When La2YAgS5 [Cmc21] is calculated with r²SCAN, the distance to the next valence band is 0.43 eV.